At the r²SCAN level, RbBiO2 (space group R-3m) shows an electronic permittivity of 5.02, a lowest optical vibration of -101 cm⁻¹ and a highest vibration at Γ, with the longitudinal shift of 419 cm⁻¹. At the r²SCAN level, NbO$_2$I (space group P2$_1$/m, no. 11) shows an electronic permittivity of 6.34. According to r²SCAN, Zn$_2$CaP$_2$ (space group P-3m1, no. 164) has an electronic permittivity of 9.65, a lowest optical vibration at Γ of 92 cm⁻¹, a highest vibration at Γ, with the longitudinal shift of 342 cm⁻¹ and a mean frequency of the polar vibrations of 234 cm⁻¹. According to r²SCAN, Ti$_3$La$_2$O$_9$ (space group P-3c1, no. 165) has an electronic permittivity of 5.92, a lowest optical vibration at Γ of 57 cm⁻¹, a highest vibration at Γ, with the longitudinal shift of 861 cm⁻¹ and a mean frequency of the polar vibrations of 60 cm⁻¹. According to r²SCAN, Ba2BiBrCl6 (space group Immm) has an electronic permittivity of 4.15. At the r²SCAN level, xenotime YPO4 (space group I41/amd) shows an electronic permittivity of 3.12, a lowest optical vibration at Γ of 116 cm⁻¹ and a highest vibration at Γ, with the longitudinal shift of 1184 cm⁻¹. At the r²SCAN level, MoMn2P12 (space group C2/c) shows an electronic permittivity of 19.61, a lowest optical vibration at Γ of 158 cm⁻¹ and a highest vibration at Γ, with the longitudinal shift of 530 cm⁻¹. At the r²SCAN level, Na$_2$Ti$_4$O$_9$ (sodium tetratitanate) (space group C2/m, no. 12) shows an electronic permittivity of 4.97, a lowest optical vibration of 68 cm⁻¹, a highest vibration at Γ, with the longitudinal shift of 948 cm⁻¹ and a frequency of Na in step with its own copies of 149 cm⁻¹. According to r²SCAN, NaSbP2S6 (space group P21) has an electronic permittivity of 5.45, a lowest optical vibration at Γ of 40 cm⁻¹ and a highest vibration at Γ, with the longitudinal shift of 687 cm⁻¹. At the r²SCAN level, BiOI (bismuthyl iodide) (space group C2/m, no. 12) shows an electronic permittivity of 6.49. According to r²SCAN, LiBeBr3 (space group C2221) has an electronic permittivity of 2.96. According to r²SCAN, In$_2$Zn$_3$O$_6$ (space group R3m, no. 160) has an electronic permittivity of 4.46, a lowest optical vibration at Γ of 54 cm⁻¹ and a highest vibration at Γ, with the longitudinal shift of 742 cm⁻¹. At the HSE level, PbClF (lead fluorochloride) (space group P-62m, no. 189) shows an electronic permittivity of 4.32, a lowest optical vibration of -83 cm⁻¹ and a top vibration frequency of 257 cm⁻¹. According to r²SCAN, CuKTe (space group P6$_3$/mmc, no. 194) has an electronic permittivity of 6.53. At the r²SCAN level, NbAgCs$_2$Te$_4$ (space group Fddd, no. 70) shows an electronic permittivity of 5.49. According to r²SCAN, Li$_2$TiSiO$_5$ (lithium titanosilicate) (space group Pmn2$_1$, no. 31) has an electronic permittivity of 3.34, a lowest optical vibration of 39 cm⁻¹ and a highest vibration at Γ, with the longitudinal shift of 1054 cm⁻¹. At the r²SCAN level, HgPbCs$_2$I$_6$ (space group I4/m, no. 87) shows an electronic permittivity of 5.78. According to r²SCAN, BeLi$_2$Se$_2$ (space group P-4m2, no. 115) has an electronic permittivity of 5.40. At the r²SCAN level, NaSnCl3 (space group Pna21) shows an electronic permittivity of 3.63. According to r²SCAN, TlNaSe$_2$ (space group I4$_1$/amd, no. 141) has an electronic permittivity of 9.77, a lowest optical vibration of -49 cm⁻¹, a highest vibration at Γ, with the longitudinal shift of 216 cm⁻¹, a mean Born charge of Tl of 4.31 e and a largest principal refractive index of 3.15. At the r²SCAN level, GeRuTe (space group P2$_1$/c, no. 14) shows an electronic permittivity of 21.02, a lowest optical vibration of 74 cm⁻¹, a highest vibration at Γ, with the longitudinal shift of 281 cm⁻¹, a mean Born charge of Ru of -5.97 e and a largest principal refractive index of 4.94. According to r²SCAN, natroaphthitalite (KNa$_3$S$_2$O$_8$) has an electronic permittivity of 2.27. At the r²SCAN level, PbBr$_2$ (lead dibromide) (space group P-62m, no. 189) shows an electronic permittivity of 6.22. According to r²SCAN, SbSeI (space group Pnma) has an electronic permittivity of 8.93. According to r²SCAN, Li2IBr (space group Pna21) has an electronic permittivity of 2.91. At the r²SCAN level, Tl2BiInS4 (space group R-3m) shows an electronic permittivity of 10.59, a lowest optical vibration at Γ of 30 cm⁻¹, a highest vibration at Γ, with the longitudinal shift of 267 cm⁻¹, a mean Born charge of In of 4.27 e and a largest principal refractive index of 3.37. According to GGA-PBEsol, Sn$_2$Li$_3$Cl$_7$ (space group Cm, no. 8) has an electronic permittivity of 4.38, a lowest optical vibration at Γ of 23 cm⁻¹, a highest vibration at Γ, with the longitudinal shift of 394 cm⁻¹ and a mean frequency of the polar vibrations of 37 cm⁻¹. At the r²SCAN level, BaMoO4 (space group P-6) shows an electronic permittivity of 3.45, a lowest optical vibration at Γ of -324 cm⁻¹ and a highest vibration at Γ, with the longitudinal shift of 881 cm⁻¹. At the HSE level, TiSe$_2$O$_6$ (space group Pa-3, no. 205) shows an electronic permittivity of 3.73, a lowest optical vibration at Γ of 58 cm⁻¹ and a highest vibration at Γ, with the longitudinal shift of 943 cm⁻¹. According to r²SCAN, BiAg$_2$Tl$_3$Te$_4$ (space group C2/m, no. 12) has an electronic permittivity of 16.65. According to r²SCAN, BaZrF$_6$ (barium fluorozirconate) (space group Cmme, no. 67) has an electronic permittivity of 2.45, a lowest optical vibration at Γ of -11 cm⁻¹ and a highest vibration at Γ, with the longitudinal shift of 594 cm⁻¹. At the r²SCAN level, Ti$_2$O$_5$C$_2$N$_2$ (space group Cm, no. 8) shows an electronic permittivity of 4.73.